Calculated properties

Task: estimate the PBE0-D3(BJ)//ωB97X-D3(BJ) result for gaseous TaOF3 (name: trifluorooxotantalum) (remark: not checked against measurements).
Answer: vertical ionization energy 12.60 eV, adiabatic ionization energy 11.72 eV, adiabatic electron affinity 0.92 eV and anion vertical detachment energy 2.34 eV

Q: What does B2GP-PLYP-D3(BJ)//ωB97X-D3(BJ) give for the gas-phase ion-pair formation e⁻ + ZrF4(PMe3) → ZrF3(PMe3)⁺ + F⁻ + e⁻ (remark: not checked against measurements)?
A: The thermochemical threshold energy at 0 K is 8.79 eV.

Task: estimate the r²SCAN+rVV10 result for the etch step (*Si)(*SiH)2SiH + CF2(g) → (*SiH)2SiH-CF2-*Si (CF2 inserting into the Si-Si back bond) on Si(110) with a single hydrogen atom chemisorbed on each first-layer silicon atom (1.25 nm² cell) (remark: not checked against measurements).
Answer: adsorption energy before reaction (negative if bound) -0.16 eV and reaction energy (from the separated reactants to the product) -1.30 eV

Q: What does HSE06 give for the Ge-vacancy pair (GeAl–VAl) in α-aluminium oxide [R3̄c] (charge -1, spin 1/2, about C1 symmetry, nucleus: O with 3 Al at 1.77 to 1.84 Å, 2.7 Å from the atom with the most spin)?
A: The net p spin on the atom (in its PAW sphere) is 0.022 electrons.

Task: estimate the LAK on r²SCAN geometries result for 3C-SiC (F-43m) with P on 1.56% of the Si sites (7.6×10²⁰ cm⁻³) (periodic array of neutral dopants, at the undoped r2SCAN lattice, no spin-orbit coupling) (remark: the same calculation in HSE06 missed its lab check).
Answer: optical effective mass (undoped host with as many electrons in rigid bands) 0.352 m_e and unscreened plasma energy (undoped host with as many electrons in rigid bands) 1.72 eV

Task: estimate the scalar-relativistic Hartree-Fock result for a two-atom system of uncharged Na and Nb in free space (lowest electronic state found, spin-unrestricted) (remark: unlike r2SCAN's).
Answer: net number of unpaired spins (2 Å apart) 4, net number of unpaired spins (2.2 Å apart) 4 and net number of unpaired spins (2.4 Å apart) 4

Task: estimate the r2SCAN result for Zr at the coincidence interface of Cu(111) with Ti-terminated TiN(111) (substituting for Cu 1.1 Å from the interface plane, one solute atom per 0.66 nm², matched at 4:3 surface cells, rotated by 30°, TiN strained by -2.4% and -2.4%) (remark: not checked against measurements; an idealized interface, with no sites tried inside the TiN).
Answer: segregation energy from a substitutional site in bulk Cu (negative if bound) 0.31 eV

Q: What does ωB97M-V/SMD//B3LYP-D4 give for the second intermediate in the aqueous cleavage of the Si-N bond of Si(NH2)2F-NHSiH3 (a cluster model of silicon nitride) by NH2O⁻ (3 further explicit waters, etchant at 1 mol/L, associative path; at this point: adduct)?
A: The Si-N Wiberg bond order (bond to the leaving group) is 0.74, the intrinsic atomic orbital charge on the central Si is 1.79 e, the intrinsic atomic orbital charge on the leaving N is -1.18 e and the Si-O Wiberg bond order (new bond) is 0.73.

Task: estimate the HSE06 result for Si migration by the interstitial mechanism in bixbyite In2O3 [Ia-3] (path: the lowest for long-range travel, charge +4) (remark: not checked against measurements).
Answer: migration barrier 2.47 eV, migration volume (positive if pressure raises the barrier) -6.5 Å³, slope of the migration barrier with tensile biaxial strain in the (001) plane (minimum over orientations) -71 meV/%, slope of the migration barrier with tensile biaxial strain in the (001) plane (maximum over orientations) 173 meV/%, slope of the migration barrier with tensile strain under uniaxial stress along [110] (minimum over orientations) -46 meV/% and slope of the migration barrier with tensile strain under uniaxial stress along [110] (maximum over orientations) 163 meV/%

Task: estimate the r2SCAN result for oxygen-doped wurtzite Al₀.₇₅Sc₀.₂₅N (12.5% of the anion sites) with 4.17% compensating cation vacancies (stress-free, one quasi-random Al34Sc12N42O6 cell, single domain) (remark: not checked against measurements).
Answer: piezoelectric constant e33 1.94 C/m², piezoelectric constant e31 -0.57 C/m², piezoelectric constant e15 -0.23 C/m² and piezoelectric constant e31,f of a clamped film -1.50 C/m²

Task: estimate the scalar-relativistic Hartree-Fock result for a two-atom system of uncharged Ni and Y in free space (lowest electronic state found, head-on collision, by centre-of-mass energy) (remark: not checked against measurements).
Answer: distance of closest approach (at 10 eV) 1.579 Å, distance of closest approach (at 30 eV) 1.279 Å, distance of closest approach (at 100 eV) 1.015 Å, distance of closest approach (at 300 eV) 0.801 Å, distance of closest approach (at 1000 eV) 0.597 Å and distance of closest approach (at 3000 eV) 0.4159 Å

Q: What does PBE0-D3(BJ)//ωB97X-D3(BJ) give for gaseous WHF2⁺ (triplet, cation of: difluorohydridotungsten) (remark: the singlet is spin-contaminated, so the true gap is probably about twice this)?
A: The electronic energy of the singlet relative to the triplet is 0.39 eV.

Q: What does DD-RSH-CAM give for Pt at the Al position (PtAl) in monoclinic GaAl₇N₈ [Cm] (an ordered alloy, on the 2a site with 4 N neighbours at a mean 1.90 Å)?
A: The distance from the Pt atom to its nearest neighbour, N (charge +3) is 1.90 Å, the displacement of the Pt atom from the lattice site (charge +3) is 0.08 Å, the distance from the Pt atom to its nearest neighbour, N (charge +2) is 1.97 Å, the displacement of the Pt atom from the lattice site (charge +2) is 0.11 Å, the distance from the Pt atom to its nearest neighbour, N (charge +1) is 1.99 Å and the displacement of the Pt atom from the lattice site (charge +1) is 0.06 Å.

Task: estimate the B2GP-PLYP-D3(BJ)//ωB97X-D3(BJ) result for the gas-phase ion-pair formation e⁻ + BMe2(StBu) → BMe2⁺ + StBu⁻ + e⁻ (remark: not checked against measurements).
Answer: thermochemical threshold energy at 0 K 8.47 eV

Q: What does ωB97M-V//PBE0-D3(BJ) give for the gas-phase reaction NiBr2 + SiH4 → NiHBr + SiH3Br (remark: not checked against measurements; the saddle lies below the separated products; oxidative addition wasn't searched)?
A: The activation enthalpy at 298 K (one step, from separated reactants) is 61.5 kJ/mol, the Gibbs energy of activation at 298 K and 1 bar (one step, from separated reactants) is 94 kJ/mol, the Gibbs energy of activation at 500 K and 1 bar (one step, from separated reactants) is 117 kJ/mol and the Gibbs energy of activation at 700 K and 1 bar (one step, from separated reactants) is 139 kJ/mol.

Task: estimate the DD-PBE0 on HSE06 geometries result for a missing Si atom (VSi) in zircon-type hafnium orthosilicate (charge +1, spin 3/2, about Cs symmetry, nucleus: O with 1 Si at 1.63 Å and 2 Hf at 2.15 to 2.31 Å, 2.19 Å from the atom with the most spin) (remark: this charge is never the stable one; a lower, rearranged state exists; the state is in doubt; the ground state is unsure).
Answer: isotropic ¹⁷O hyperfine coupling a -27.9 MHz, axial ¹⁷O hyperfine coupling b (A∥ = a + 2b) -5.40 MHz and net spin on the atom (in its Voronoi cell) 0.096 electrons